V5Si (R-3m) was studied in PBEsol, where its calculated band-gap energy equals 0.00 eV.

magnesium selenide (MgSe$_2$) (#166) (+2.4% biaxial strain in the (0001) plane) was studied in MN15-L, where its calculated band-gap energy equals 1.19 eV.

MgCdSTe (Pmm2) (-4.5% biaxial strain in the (001) plane, other dimensions held) was studied in HSE06, where its calculated band-gap energy equals 1.91 eV.

Within PBEsol, the Lu-Co compound LuCo$_2$ (#141) is found to have a calculated band-gap energy of 0.00 eV. Experiment gives LuCo2 (Fd-3m) a band gap of 0 eV (a metal, no gap).

Nb$_2$O$_2$IBr$_3$ (#1) was studied in optB88-vdW, where its calculated band-gap energy equals 0.80 eV.

Ni$_2$SiO$_4$ (#227) (-0.8% biaxial strain in the (110) plane) was studied in optB88-vdW, where its calculated band-gap energy equals 0.85 eV.

ZrTa2Nb2 (C2/m) was studied in LDA, where its calculated band-gap energy equals 0.00 eV.

indium aluminum arsenide (In$_3$AlAs$_4$) (#25) was studied in PBEsol+D3(BJ), where its calculated band-gap energy equals 0.28 eV.

Zr$_4$CN (#65) (+2% biaxial strain in the (010) plane, other dimensions held) was studied in HSEsol, where its calculated band-gap energy equals 0.00 eV.

Na2YInO4 (P2/m) was studied in WC, where its calculated band-gap energy equals 2.42 eV.

Within LDA (VWN), vanadium nickel silicide (VNi$_2$Si$_2$) (#139) is found to have a calculated band-gap energy of 0.00 eV.

ZnSnN2 (R3m) was studied in PBEsol0, where its calculated band-gap energy equals 0.39 eV.

Within r2SCAN, rubidium iridium sulfide (RbIrS$_2$) (#166) (on the lattice of CsIrS2) is found to have a calculated band-gap energy of 1.39 eV.

Within r2SCAN, chromium silicide (Cr$_3$Si) (#223) (-3% biaxial strain in the (111) plane) is found to have a calculated band-gap energy of 0.00 eV. As measured, unstrained Cr3Si (A15, Pm-3n) has a band gap of 0 eV (metallic, no gap).

Within SG4, cubic antiperovskite Sr$_3$GeO (#221) is found to have a calculated band-gap energy of 0.00 eV.

Within PBEsol+DMFT, the Fe-Zn compound Fe$_2$Zn$_3$ (#164) is found to have a calculated band-gap energy of 0.00 eV.

Within r²SCAN+rVV10, InMoO$_4$F (#12) (+3% uniaxial strain along [001], other dimensions held) (remark: doubtful: it relaxed to a cell whose proportions differ from the given one's by over 8%) is found to have a calculated band-gap energy of 4.40 eV.

Ti4Mo (I4/m) was studied in TASK, where its calculated band-gap energy equals 0.00 eV.

Within HSE06, magnesium silver chloride (MgAgCl$_3$) (#148) (+1.5% biaxial strain in the (0001) plane) is found to have a calculated band-gap energy of 4.54 eV.

Within HSE06, Ag$_2$TeI$_4$ (#87) (+1.6% biaxial strain in the (100) plane, other dimensions held) is found to have a calculated band-gap energy of 2.46 eV.

the Ti-W-Al compound Ti$_2$WAl (#123) was studied in MS-PBEl, where its calculated band-gap energy equals 0.00 eV.

LaSF (#166) was studied in r2SCAN, where its calculated band-gap energy equals 3.28 eV. In experiments on LaSF (tetragonal, PbFCl type, P4/nmm), the optical gap is 3.0 eV (diffuse reflectance).

barium iron hydride (Ba$_2$FeH$_6$) (#225) was studied in TPSSh, where its calculated band-gap energy equals 2.55 eV.

Within HSE06, magnesium cadmium zinc sulfide (MgCd$_2$Zn$_2$S$_5$) (#44) is found to have a calculated band-gap energy of 2.87 eV.